Simulation summary

We ran rev-vdW-DF2 on the reaction Sc(Me-amd)Cp2* → Sc(cyclo[CCHCHCHCH])(Me-amd)(Cp)* + H* on Sc/Si-terminated ScSi(010) (axes c < a < b) (Me-amd: N,N'-dimethylacetamidinate) (remark: this method missed its lab check) and found that its apparent activation energy relative to the gas-phase reactant is -1.68 eV.
We ran RPBE//rev-vdW-DF2 on the reaction MoH2(EtCp)2* → MoH2(EtCp)* + (EtCp)* on Mo(110) precovered with 9.1 O per nm² (surface cell area 1.75 nm²) and found that its apparent activation energy relative to the gas-phase reactant is -0.39 eV and its ΔETS relative to the clean surface (gas-phase reference for both) is 1.36 eV.